Simulation summary

Within GGA-PBEsol, Mn diffusion along the Σ9 (111)/(-1-15)[1-10] asymmetric tilt grain boundary in fcc Cu (remark: the same calculation in r2SCAN missed its lab check; metastable, as the host can rebuild around the defect) is found to have a segregation energy from its most stable site in bulk Cu (negative if bound) of -0.16 eV.